First-principles data

* La5SbS4 (I4/mmm, no. 139): r²SCAN+rVV10 DOS at the Fermi level 0.47 per eV per atom
* Mn(OH)Br (C2/m): r²SCAN+U+rVV10 O–H nearest-neighbor distance 0.97 Å, Mn–O nearest-neighbor distance 2.14 Å, Mn–Br nearest-neighbor distance 2.69 Å